First-principles data

Crystal; Space group; Case; Theory; Remark; Mean nearest-neighbour distance [Å]; Height difference between the highest and lowest nuclei in the film [Å]; Closest atom–atom distance [Å]
(110) AgCuSn surface; F-43m; 10.7 Å slab; DFT-r2SCAN; -; 2.627; 8.705; 2.616
(110) AuSbTe surface; C2/c; 12.6 Å slab; DFT-HSE06; -; 2.696; 11.92; 2.667
(110) Y5Zn surface; P4/mmm; 10.0 Å slab; DFT-PBEsol; -; 3.179; 7.295; 2.963
(10-10) TiMn2O6 surface; P-31m; 12.4 Å slab; DFT-r2SCAN; not the ground state; 1.836; 11.19; 1.752
NpFe2Si2; I4/mmm; (100) surface, 7.8 Å film; DFT-PBEsol; doubtful; 2.334; 6.229; 2.196
(0001) VCo2Ni surface; R-3m; 12.0 Å slab; DFT-PBEsol; doubtful; 2.392; 9.961; 2.354
Se; Pm-3m; (111) surface, 6.4 Å film; DFT-r2SCAN; -; 2.655; 4.146; 2.655
Ti4PtZn; P4/mmm; (110) surface, 8.8 Å film; DFT-r2SCAN; -; 2.660; 7.204; 2.646
(110) TiNbMoAl surface; P4mm; 4.6 Å slab; DFT-r2SCAN; -; 2.621; 2.938; 2.550
La2PtPd2; Immm; (100) surface, 12.4 Å film; DFT-r2SCAN; -; 2.804; 10.37; 2.635
(11-20) Ge3Si2C surface; P3m1; 5.5 Å slab; DFT-r2SCAN; -; 2.161; 4.774; 1.597
(010) SrTeO4 surface; P2/c; 18.1 Å slab; DFT-HSE06; -; 1.982; 16.52; 1.823
FeCo2Ga; Fm-3m; (110) surface, 6.0 Å film; DFT-PBEsol; -; 2.390; 4.329; 2.362
YNiZnSi2; I-4m2; (100) surface, 3.9 Å film; DFT-r2SCAN; -; 2.459; 2.929; 2.297
Ba2AgO4; I4/mmm; (001) surface, 19.3 Å film; DFT-r2SCAN; -; 2.232; 17.12; 2.031
(100) ZrS2 surface; P21/m; 9.6 Å slab; DFT-HSE06; -; 2.542; 7.619; 2.485